- HCO adsorbed on Mo(321) already carrying 9.0 CO adsorbates per square nanometre, A = 1.11 nm²: rev-vdW-DF2 (remark: the layer rearranges into a higher form than its reference, and a lower one may exist; the layer has a lower arrangement that the search missed; the search may have missed a lower arrangement of the layer) Bader charge on the adsorbate (net) -0.94 e, work-function difference between the surface with and without the adsorbate -0.01 eV, highest-frequency harmonic mode of the adsorbate 2951 cm^-1
- H-terminated Ge(111) surface, one H atop each top Ge atom, after Cl substitution of 2.4 H nm⁻², reaction H(surface) + HCl(g) → Cl(surface) + H2(g), cell area 1.25 nm²: RPBE//r2SCAN+rVV10 (remark: r2SCAN+rVV10 missed its lab check on metals) average reaction energy from zero to this coverage -0.55 eV, mean energy change of the reaction on going from 0.8 nm⁻² to this coverage -0.54 eV
- amorphous indium-gallium oxide (1:5 In:Ga), O atom (bonded to 1 In and 2 Ga; 3.92 Å from the defect) at an O vacancy holding one H (charge -1; as H on metal; the missing O was bonded to 1 In and 2 Ga; nearest metals In at 1.8 Å, Ga at 2.0 Å, Ga at 2.2 Å, Ga at 3.3 Å and Ga at 3.5 Å): DFT (r2SCAN) (remark: not checked against measurements; a learned potential made the glass; metals trap two of the electrons, and in HSE06 such forms are almost never as stable as charge +1; without the cell's charged background, about 0.2 eV higher per unit of positive charge; with the core hole its sign may differ) ΔE_B(O 1s, initial state) with respect to the pristine-film O average 0.47 eV, initial-state O 1s core-level binding energy shift relative to the same atom in the defect-free structure -0.18 eV
- reaction N2H4* + O* → NH2NH* + OH* on Ru(10-15) precovered with 8.9 O per nm², A = 1.35 nm²: rev-vdW-DF2 (remark: not checked against measurements; the layer rearranges into a higher form than its reference, and a lower one may exist; the search may have missed a lower arrangement of the layer) reaction energy E_rxn, non-interacting separate adsorbates -0.03 eV
- hydroxyl-terminated beta-Ga2O3 (010) surface carrying 5.8 OH/nm² at terminal sites and 5.8 OH/nm² at bridging sites, surface Ga atom (bonded to 4 O, and to F of the adsorbate; 1.9 Å below the adsorbate-free surface's top heavy atom) beside reacted HF (split into F (on Ga) and H2O (with OH from the slab, with no bond to the surface)), at a coverage of 0.73/nm²: PBEsol ΔSCF on r2SCAN+rVV10 geometries (remark: its lab check passed, but had no case like this; its calibration, in a metal, may not carry over; other products may be lower) BE(Ga 2p3/2) relative to E_vac of the surface prior to adsorption (single-line experimental calibration) 1122.57 eV
- amorphous indium-gallium oxide (2:1 In:Ga), Ga atom (bonded to 5 O at 1.84 to 2.11 Å), pristine, quenched model 5: LAK on r2SCAN geometries (remark: such values missed their lab check; a learned potential made the glass) NQCC C_Q for Ga-71 18.0 MHz
- Ru-doped 2H-WS2 (P63/mmc) with 4.17% of W sites substituted (7.7×10²⁰ cm⁻³), bulk vdW solid, neutral dopant array, undoped-host lattice parameters from r2SCAN+rVV10, site point group mm2, SOC off: r2SCAN on r2SCAN+rVV10 geometries (remark: not checked against measurements; another form is close in energy, and other methods may prefer it; the valence band edge is ill-defined) shift caused by doping in the lowest of the levels split from the top of the valence band -0.149 eV, spectral weight of the lowest VBM-derived level 71 %, doping-induced shift of the second-lowest sublevel of the split valence band edge 0.219 eV, SW of the 2nd-lowest VBM sublevel 23 %
- bare C54-TiSi2(001), F atom (bonded to C, and to Ti of the surface) of intact adsorbed octafluorocyclobutane, coverage 0.64 per nm²: r2SCAN ΔSCF on r2SCAN+rVV10 geometries (remark: not checked against measurements; the thin slab distorts; the surface is metastable, as it has a lower form; at best metastable, as a reacted form is lower) F 1s binding energy shift relative to F bonded to C in gas-phase C4F8 (work function of the adsorbate-free surface added) -2.16 eV, F 1s BE shift, initial-state part (adsorbate-free surface WF added, reference: F bonded to C in gas-phase C4F8) 0.91 eV, F 1s BE shift due to final-state effects, referenced to F bound to C in C4F8 vapor (WF of the adsorbate-free surface added to the BE) -3.07 eV
- amorphous indium-zinc oxide (1:5 In:Zn), Zn atom (bonded to 4 O; 3.44 Å from the defect) at an O vacancy holding two H (charge 0; as two H on metals; the missing O was bonded to 4 Zn; nearest metals Zn at 1.7 Å, Zn at 2.0 Å, Zn at 2.1 Å, Zn at 2.6 Å and In at 3.1 Å): LAK on r2SCAN geometries (remark: such values missed their lab check; a learned potential made the glass) ⁶⁷Zn quadrupole coupling constant (C_Q) 15.1 MHz
- hafnon (hafnium(IV) silicate), pair made of oxygen-site fluorine and oxygen-site nitrogen, charge -1, spin 1/2, about Cs symmetry, nucleus: Hf with 1 N at 2.08 Å, 6 O at 2.11 to 2.32 Å and 1 F at 2.29 Å, 3.37 Å from the atom with the most spin: hybrid DFT (HSE06) (remark: this charge is never the stable one) spin-up minus spin-down electron count in the atom's Voronoi cell 0.019 electrons, site-projected net spin of s character (PAW sphere) 0.001 electrons, p-orbital spin population in the atom's PAW sphere 0.001 electrons, atomic d spin population ρ_d (PAW sphere) 0.020 electrons
- transition state of the gas-phase silylation Mo(CH2CHCH2)Cp(CO)2 + SiH2Cl2 → Mo(SiHCl2)Cp(CO)2 + CH3CHCH2, singlet-state reaction: ωB97X-D3(BJ) Mo···C separation in the bond undergoing cleavage 2.39 Å, Mayer bond order (MBO) of the Mo–C bond being broken 0.83, H···Si separation in the bond undergoing cleavage 1.77 Å, Mayer bond order (MBO) of the H–Si bond being broken 0.36, forming Mo–Si bond length 2.49 Å, BO_Mayer(Mo–Si) of the forming bond 0.73
- gaseous Si(NMe2)4, name: tetrakis(dimethylamino)silane: binary-encounter-Bethe (BEB) theory on Hartree-Fock orbitals with an ωB97M-V threshold (remark: this method missed its lab check) total electron ionization (EI) cross-section maximum 33.5 Å²